crystal  symmetry  system  theory  remark  result
splitting of surface-bound HCOOH into surface-bound HCOO and H on the ruthenium (10-15) surface already carrying 1.8 cyclopentadienyl ligands per square nanometer  -  1.69 nm² surface supercell  rev-vdW-DF2  this method missed its lab check on clean surfaces' barriers  activation energy (Ea) relative to the adsorbed reactant state 0.32 eV; Ea of the reverse step, with the products adsorbed apart as the reference 1.86 eV
initially bare Ag(100), after adsorbing 18.1 F per nm²  -  1.33 nm² cell  r2SCAN+rVV10  a rebuilt layer, which a real surface needn't reach; this method missed its lab check on level shifts  electron work function 6.21 eV; work function change relative to the unmodified surface 1.93 eV
zincite (zinc oxide)  -  (Hᵢ–Ag_Zn) defect complex, charge +1, spin 1/2, about Cs symmetry, nucleus: Zn with 4 O at 1.94 to 2.01 Å, 3.03 Å from the atom with the most spin, mean of 2 alike  DFT-HSE06  sensitive to the k-mesh  Voronoi spin population of the atom 0.006 electrons; site-projected net spin of s character (PAW sphere) -0.002 electrons; p-orbital spin population in the atom's PAW sphere -0.001 electrons; d contribution to the site's PAW-sphere spin magnetisation 0.007 electrons
reaction Ir(acac)(CO)2* + O* → Ir(CO)2* + CH3C(O)2CHC(CH3)O* on Ir(100)  -  acac: acetylacetonate  r2SCAN+rVV10//rev-vdW-DF2  this method puts whole depositions too far uphill  reaction energy at infinite separation of the adsorbed species -0.33 eV
Q³ α-cristobalite SiO₂(101) surface (4.9 SiOH nm⁻²)  -  band of the antisymmetric N-H stretch of weakly hydrogen-bonded NH2 bonded to N (one mode per cell) at the reacting site after the step O-MoCl4* + N2H4 → O-MoCl3(NHNH2)* + HCl (earlier: MoCl5 binds at O-H and loses Cl as HCl), 1.6 nm² supercell  r2SCAN+rVV10  the product may have lower forms  mean internuclear distance r of the bonds taking part in the stretch 1.012 Å; Cartesian harmonic force constant k coupling the two atoms along their bond 41.9 eV/Å²; H···O hydrogen bond distance 2.39 Å
V_Si near the interface of Hf₀.₅Zr₀.₅O₂-capped SiO₂ on Si(001)  -  7.2 Å into the silicon beneath its SiO₂-covered top (001) surface (interface 1), position bonded to 4 Si  DFT-r2SCAN  one site in one model; the defect moves or rebonds away from this site; the same calculation in HSE06 missed its lab check  thermodynamic transition level ε(-1/-2) relative to the Si valence band maximum 0.57 eV
free-standing (110) slab of zinc blende (F-43m) GaN, 10 cation layers thick  -  hkl for a 4.5 × 4.5 × 4.5 Å cell, 2×2 in-plane cell, +3 H₂O per face per 57 Å²  PBEsol on r2SCAN+rVV10 geometries  not checked against measurements; sensitive to the arrangement of H  magnitude of the vacuum-level offset between the two faces 0.00 eV
amorphous oxide of In and Ga in the atomic ratio 1:2  -  O atom (bonded to 2 In and 1 Ga; 3.18 Å from the defect) at an O vacancy holding one H (charge +1; as H on metal; the missing O was bonded to 1 In and 2 Ga; nearest metals Ga at 1.7 Å, In at 2.2 Å, Ga at 2.4 Å, In at 3.2 Å and Ga at 3.6 Å)  LAK on r2SCAN geometries  such values missed their lab check; a learned potential made the glass  NQCC C_Q for ¹⁷O 4.86 MHz
rutile (titanium dioxide)  -  Fe_Ti, total magnetization (μB): 3 for q = +1, 4 for q = 0  DD-r2SCAN  one charge is never the lowest (negative U); the spin is unsure; depends on the cell's size  configuration-coordinate difference ΔQ between the q = +1 and q = 0 equilibrium geometries 3.31 amu^½ Å; ΔR_max between charge states +1 and 0 0.18 Å
amorphous oxide of In and Zn in the atomic ratio 1:3  -  O atom (bonded to 2 In and 2 Zn; 3.80 Å from the defect) at an O vacancy holding one H (charge -1; as H on metal; the missing O was bonded to 1 In and 3 Zn; nearest metals Zn at 1.9 Å, Zn at 2.0 Å, Zn at 2.1 Å, In at 2.2 Å and Zn at 3.1 Å)  DFT-r2SCAN  such values missed their lab check; a learned potential made the glass; it may ionize in a larger cell; metals trap two of the electrons, and in HSE06 such forms are almost never as stable as charge +1  NQCC C_Q for ¹⁷O 3.49 MHz; asymmetry parameter of the nuclear quadrupole interaction 0.23
rutile germanium dioxide  -  Coᵢ  DFT-HSE06  a lower state may be missing; this method missed its lab check on levels  PL band width W(300 K) for electron capture by the +3 state 0.79 eV
two-layer SnSSe on PtSe₂ heterostructure in the AbC AcB stacking, with S-Sn-Se sequence from the bottom in the top layer  -  atomic planes listed from the bottom, A/B/C for anions, layers strained to share one in-plane unit cell  optB86b-vdW  not checked against measurements; rough, as the gap is nearly or fully closed  change in electrostatic potential from the bottom vacuum to the top vacuum 429.8 mV; rigid-layer shear (C) mode frequency 16.0 cm^-1; wavenumber of the rigid-layer breathing mode 25.4 cm^-1
Mg-Si co-doped wurtzite AlN with 16.7% Mg and 16.7% Si on the cation sites  -  (0001) film, 0% biaxial strain, Al₃₂Mg₈Si₈N₄₈ SQS cell, homogeneous polarization switching via the h-BN-like structure  DFT-PBEsol  not checked against measurements  polarisation switching barrier 395.2 meV per formula unit; energy difference between the reversed and initial states at fixed dopant positions 0.8 meV per formula unit; Ps = ΔP/2 along the c axis 133.3 μC/cm2
pristine p(2×2)-reconstructed Si(100) with buckled dimers  -  Cl atom (bonded to Si of the surface; one of 2 alike) of reacted WCl5 (split into Cl3W (on Si) and 2 × Cl (on Si)), adsorbed at a surface density of 0.85 × 10¹⁴ per cm²  PBEsol ΔSCF on r2SCAN+rVV10 geometries  not checked against measurements; other products may be lower  Cl 2p3/2 binding energy shift relative to Cl bonded to H in gas-phase HCl -3.41 eV
La/Ta-codoped ZrO₂ in the antipolar Pbca phase, 6.25 cation% La and 6.25 cation% Ta  -  +2% biaxial strain relative to the polar phase's (001) plane, lowest-energy orientation for this phase, one Zr₂₈La₂Ta₂O₆₄ SQS cell  DFT-PBEsol  not checked against measurements  shortest pseudocubic lattice parameter 4.972 Å; intermediate pseudocubic lattice constant 5.188 Å; longest pseudocubic lattice parameter 5.382 Å
bare TiN(100)  -  ordered monolayer of the carboxylic acid C19H38O2 (R-COOH → RCOO* + ½ H2, R = octadecyl), 3.2 molecules per nm², 2 per cell  rev-vdW-DF2  this kind of calculation missed its lab check; such changes were mostly too negative  change in work function after coating (Δφ) 0.17 eV
diffusion of the interstitial N along the coincidence interface of Al3Sc(111) with Si-terminated 3C-SiC(111)  -  4:13 heterointerface supercell, azimuthal angle 13.9°, misfit strain of 4.1% and 4.1% accommodated in SiC  DFT-PBEsol  the same calculation in r2SCAN missed its lab check; an idealized interface  migration barrier along [10-1] 2.10 eV; migration barrier along [-12-1] 2.10 eV; migration barrier along the easiest direction, referenced to bulk 1.00 eV; migration barrier in the easiest direction minus the bulk's, plus the segregation energy -0.44 eV
an O vacancy near the interface of amorphous HfO2 on amorphous SiO2  -  5.5 Å into the amorphous SiO2 from interface 1  DFT-HSE06  one site in one model; this method missed its lab check  +2/0 CTL referenced to the VBM of amorphous HfO₂ 1.39 eV
Al3Sc  Pm-3m  randomly placed Nb atoms on Sc sites, 2.9 per 100 lattice sites, or 12% of the Sc sites  r2SCAN on PBEsol geometries  -  density of states at the Fermi level 0.29 states/(eV atom)
CH₃/Si-terminated NiSi₂(111) with an Ni precoverage of 15.6 nm⁻²  -  1.15 nm² surface supercell  RPBE//rev-vdW-DF2  the same calculation in rev-vdW-DF2 missed its lab check on clean surfaces  E_ads (negative if bound) -1.36 eV; change in adsorption energy relative to the clean surface (positive = weaker binding) 0.92 eV
the aqueous cleavage of the Hf-O bond of Hf(OH)3-OSi(OH)3 (a cluster model of a silicate of Hf) by HF  -  3 further explicit waters, etchant at 1 mol/L, a path on which the metal first binds the new group  ωB97M-V/SMD//B3LYP-D4  this method missed its lab check; the change with temperature is unreliable; the metal has fewer neighbors than in many solids, so may react far more easily than its film; the metal may hold too few waters; ωB97M-V's barriers on metals are below measured ones; forms with a further bridge, which can be much lower, were left out  activation free energy at 80 °C (largest rise from the reactants or any earlier minimum) 58.4 kJ/mol; log10 of the pseudo-first-order Eyring rate constant per bond in s⁻¹ at 80 °C and 1 mol/L etchant 4.2
the aqueous conversion of [Ag(C2H3N3)2]⁺ (linear, singlet, ligand bound by 2 ring N, protonated at ring N ×2) to [Ag(C2H3N3)2(H2O)]⁺ (T-shaped, singlet, ligand bound by 2 ring N, protonated at ring N ×2)  -  balanced by liquid water; ligand, in any protonation state: 1,2,4-triazole  ωB97M-V/SMD//B3LYP-D4 with no outer waters  not checked against measurements  standard-state Gibbs free energy change (25 °C) 7.4 kJ/mol
protonolysis reaction TaH₃(CH₃O)₂(g) + H₂(g) → TaH₄(CH₃O)(g) + CH₃OH(g)  -  -  CCSD(T)//ωB97X-D3(BJ)  the same calculation in ωB97M-V missed its lab check on transition metals' reaction enthalpies  ΔH of reaction at 298 K 209.8 kJ/mol
P21/c monoclinic phase of HfO₂ with Lu dopants at 6.25% of cation sites and charge-neutralizing O vacancies at 1.56% of sites  -  -2% biaxial strain relative to the polar phase's (001) plane, lowest-energy orientation for this phase, one Hf₃₀Lu₂O₆₃ SQS cell  DFT-PBEsol  not checked against measurements  shortest pseudocubic lattice parameter 4.928 Å; intermediate pseudocubic lattice constant 5.131 Å; longest pseudocubic lattice parameter 5.358 Å
amorphous mixed oxide of indium, gallium and zinc in the atomic proportions 1:3:2  -  In atom (with a share of the trapped electrons; neighbours O at 2.15, 2.20, 2.31 and 2.61 Å; nearest metal In at 2.87 Å; 5.34 Å from the defect) at interstitial H (charge -1; as a hydroxyl; nearest metals Ga at 2.4 Å, Zn at 2.5 Å, In at 2.6 Å, Zn at 2.8 Å and Zn at 2.8 Å)  HSE06 ΔSCF on r2SCAN geometries  not checked against measurements; a learned potential made the glass; metals trap two of the electrons, and in HSE06 such forms are almost never as stable as charge +1; without the cell's charged background, about 0.2 eV higher per unit of positive charge  indium 3d core-level binding energy minus its mean value in the film without defects -0.07 eV
hydroxylated monoclinic HfO2(-111), with 2.3 terminal OH and 2.3 bridging OH per nm²  -  reaction O-H* + GeI4 → O-GeI3* + HI (first ligand exchange), 1.31 nm² cell  transition-state theory on rev-vdW-DF2//r2SCAN+rVV10  r2SCAN+rVV10 missed its lab check on barriers; the products lie above the transition state; the saddle may be that of another motion; this method's largest rise lies between other states  lg k, k in s⁻¹, for barrier crossing from an intermediate at 100 °C 10.2; lg k, k in s⁻¹, for barrier crossing from an intermediate at 200 °C 10.7; lg k, k in s⁻¹, for barrier crossing from an intermediate at 300 °C 11.1; lg k, k in s⁻¹, for barrier crossing from an intermediate at 400 °C 11.3
amorphous In-Ga-Zn oxide (In:Ga:Zn = 1:4:1)  -  Zn atom (bonded to 4 O; 2.44 Å from the defect) at interstitial H (charge +1; as a hydroxyl; nearest metals Ga at 2.4 Å, Ga at 2.4 Å, Zn at 2.4 Å, Ga at 2.8 Å and Zn at 3.1 Å)  HSE06 on r2SCAN geometries  such values missed their lab check; a learned potential made the glass  electric quadrupole interaction constant C_Q(⁶⁷Zn) -36.1 MHz
amorphous mixed oxide of indium, gallium and zinc in the atomic proportions 5:1:6  -  In atom (with a share of the trapped electrons; neighbours O at 2.07, 2.17 and 2.18 Å; nearest metal In at 2.89 Å; 1.57 Å from the defect) at an O vacancy with one H 2.6 Å away (charge -1; as H on metal; the missing O was bonded to 2 In and 2 Zn; the metals nearest to the vacant site are In at 1.6 Å, In at 1.9 Å, Zn at 2.6 Å, Zn at 2.7 Å and Zn at 2.9 Å)  DFT-r2SCAN  such values missed their lab check, which had only other elements; a learned potential made the glass; it may ionize in a larger cell; metals trap two of the electrons, and in HSE06 such forms are almost never as stable as charge +1  ¹¹⁵In quadrupole coupling C_Q (eQV_zz/h) -375 MHz; asymmetry parameter of the nuclear quadrupole interaction 0.73
monoclinic ZrO2  P21/c  Rh on Zr's site, charge +1, spin 1, about C1 symmetry, nucleus: Zr with 7 O at 2.03 to 2.32 Å, 3.45 Å from the atom with the most spin  PBEsol on HSE06 geometries  hardly checked against measurements for such a metal; the isotropic part is numerically unsure by about 3 MHz; the isotropic part lacks core polarization  isotropic component of the ⁹¹Zr hyperfine tensor -4.98 MHz
a-InGaZnO₄ (6.9 OH/nm²)  -  Cl atom (in BCl; bonded to B) of the adsorbed product of the step O-H* + O-BCl2* → (O)2BCl* + HCl (earlier: BCl3 binds at O-H and loses Cl as HCl), adsorbed at a surface density of 0.86 × 10¹⁴ per cm²  HSE06 ΔSCF on r2SCAN+rVV10 geometries  its lab check passed, but had no case like this; one small patch, and a learned potential made the glass; the surface is metastable, as it has a lower form; the product may have lower forms  BE(Cl 2p3/2) relative to E_vac of the surface prior to adsorption (single-line experimental calibration) 204.08 eV
NbAl3  I4/mmm  Sn migration by the vacancy mechanism, on Al's site, paired with a vacancy of Al  RPBE on r2SCAN geometries  not checked against measurements  vacancy–solute binding energy, positive for attraction 0.41 eV
amorphous oxide of In and Zn in the atomic ratio 1:5  -  Zn atom (neighbours O at 1.94, 1.96, 1.96 and 2.11 Å; nearest metal Zn at 2.72 Å; 2.5 Å from the defect) at an O vacancy (charge +2; the missing O was bonded to 4 Zn; nearest metals Zn at 2.1 Å, Zn at 2.4 Å, Zn at 2.5 Å, Zn at 3.1 Å and Zn at 3.2 Å)  HSE06 ΔSCF on r2SCAN geometries  not checked against measurements; a learned potential made the glass; includes a lasting rearrangement of the glass; without the cell's charged background, about 0.2 eV higher per unit of positive charge  zinc 2p core-level binding energy minus its mean value in the film without defects 0.35 eV